Computed values

At the r²SCAN+rVV10 level, the reaction B-N + H2S → B-SH + H-N of one molecule with one B-N bond in sp²-hybridized amorphous BN (at one 1.48 Å bond picked for a low transition state and for a low product, with the attacked B bonded to 3 N, and the leaving N to 3 B at angles of 102° and 143° to the bond, with the molecule beside it, before it reacts) (remark: the glass is a bond-switching model) shows a d(B–N) between the attacked and leaving atoms of 1.48 Å, a B–S distance (attacked atom to the molecule's S) of 3.94 Å, a distance between the S of the molecule and the transferred H of 1.34 Å and a distance between the leaving-group nitrogen and the transferring hydrogen of 5.06 Å.